Simulation summary

At the HSE level, an O atom (bonded to 2 Si at 1.61 to 1.70 Å with an angle of 160°; 1.7 Å from the defect's centre; at the Si/SiO2 interface at the channel's lower face) at a Si dangling bond (backed by two Si and one O) (charge -1; 0.1 Å into the Si from the Si/SiO2 interface at the channel's lower face) in a stack of HfO2 on SiO2/Si(001) (remark: one small model of the interface) shows a ground-state O partial charge from intrinsic atomic orbitals of -0.90 e.

According to HSE, an O atom (bonded to 1 H at 0.96 Å, 1 Si at 1.67 Å and 1 Hf at 2.23 Å; bonded to the added H; 1.6 Å into the amorphous SiO2 from the interface) at interstitial H (charge +1; 2.1 Å into the amorphous SiO2 from the interface) in a stack of a-HfO2/a-SiO2 stack (remark: one small model of the interface) has a ground-state O partial charge from intrinsic atomic orbitals of -0.78 e.

According to HSE, an O atom (bonded to 2 Si at 1.61 to 1.63 Å with an angle of 137°; 0.3 Å into the Si from the interface) in a stack of SiO2-covered Si(001) (remark: one small model of the interface) has a ground-state O partial charge from intrinsic atomic orbitals of -0.93 e.